Calculated properties

| Compound | Symmetry | Functional | Result |
|---|---|---|---|
| rhombohedral Sr₂SeS | R3̄m, no. 166 | Boltzmann equation in r²SCAN | proportion of κL due to wave-like phonon tunnelling at 300 K (Boltzmann equation, r2SCAN) 1.05 %; κL anisotropy (max/min) at 300 K from the r²SCAN phonon BTE 1.03; 300 K lattice thermal conductivity (LTC) in the lowest-κ direction from r2SCAN Boltzmann transport calculations 7.09 W/m-K; average phonon linewidth-to-frequency ratio at 300 K from the Boltzmann transport equation with r2SCAN 1.04 %; direction-averaged lattice contribution to the thermal conductivity at 300 K from Boltzmann transport theory at the r2SCAN level 7.16 W/m-K |
| ZnCo2S4 | Fd-3m | Boltzmann equation in r²SCAN | proportion of κL due to wave-like phonon tunnelling at 300 K (Boltzmann equation, r2SCAN) 1.27 %; κL anisotropy (max/min) at 300 K from the r²SCAN phonon BTE 1.00; lattice thermal conductivity along the least conductive direction at 300 K (r2SCAN) 27.5 W/m-K; average phonon linewidth-to-frequency ratio at 300 K from the Boltzmann transport equation with r2SCAN 0.47 %; direction-averaged lattice contribution to the thermal conductivity at 300 K from Boltzmann transport theory at the r2SCAN level 27.50 W/m-K |